formula & space group & system & method & remark & transverse Lorentz-force magnetoresistance Δρ/ρ (mean over three axes, B × MFP = 100 T nm) [%] & transverse Lorentz-force magnetoresistance Δρ/ρ (mean over three axes, B × MFP = 1000 T nm) [%] & orbital LMR at B × MFP = 100 T nm (mean of three axes) [%] & orbital LMR at B × MFP = 1000 T nm (mean of three axes) [%] \\
\hline
Ba2BiSb2 & Immm & r2SCAN structure, axes a < b < c & PBEsol + Boltzmann transport with a constant mean free path & not checked against measurements; without dispersion, so weakly bound layers or chains may lie too far apart & 2.3 & 44 & 1.3 & 21 \\
AuCu3-type LaTl$_3$ & - & r2SCAN lattice parameters and atomic positions & r2SCAN + Boltzmann transport with a constant mean free path & not checked against measurements & 3.8 & 60 & 2.1 & 32 \\
tetragonal Hf$_3$Ge$_2$ & P4/mbm, no. 127 & r2SCAN lattice parameters and atomic positions & PBEsol + Boltzmann transport with a constant mean free path & not checked against measurements & 0.93 & 31 & 0.33 & 7.0 \\
Ca2Ag7 & Cmcm & r2SCAN structure, axes b < a < c & r2SCAN+SOC + Boltzmann transport with a constant mean free path & not checked against measurements & 7.2 & 120 & 2.8 & 33 \\
cubic Os$_3$Sn$_7$ & Im$\bar{3}$m, no. 229 & r2SCAN lattice parameters and atomic positions & LAK + Boltzmann transport with a constant mean free path & not checked against measurements & 5.3 & 130 & 3.5 & 52 \\
PdBi & Cmc21 & r2SCAN structure, axes b < a < c & HSE06 + Boltzmann transport with a constant mean free path & not checked against measurements & 2.8 & 54 & 1.2 & 17 \\
TaRu & P4/mmm & r2SCAN structure & r2SCAN+SOC + Boltzmann transport with a constant mean free path & not checked against measurements; the lattice has imaginary phonons at 295 K in one or more functionals & 0.38 & 18 & 0.16 & 7.1 \\
tetragonal La$_2$Pd$_2$Pb & P4/mbm, no. 127 & r2SCAN lattice parameters and atomic positions & PBEsol + Boltzmann transport with a constant mean free path & not checked against measurements & 2.2 & 51 & 0.88 & 9.8 \\
cubic ScNi$_2$Ga & Fm$\bar{3}$m, no. 225 & r2SCAN lattice parameters and atomic positions & HSE06 + Boltzmann transport with a constant mean free path & not checked against measurements & 0.79 & 24 & 0.25 & 7.0 \\
orthorhombic HfRuSi & Ima2, no. 46 & relaxed using the r2SCAN functional, c the shortest axis and b the longest & r2SCAN+SOC + Boltzmann transport with a constant mean free path & not checked against measurements & 1.8 & 40 & 0.48 & 9.5 \\
CrB-type SrGe & Cmcm & r2SCAN structure, axes c < a < b & HSE06 + Boltzmann transport with a constant mean free path & not checked against measurements & 1.2 & 56 & 0.35 & 6.5 \\
MoSi2-type Au2Al & I4/mmm & r2SCAN structure & PBEsol + Boltzmann transport with a constant mean free path & not checked against measurements; the lattice has imaginary phonons at 295 K in one or more functionals & 0.53 & 23 & 0.33 & 15 \\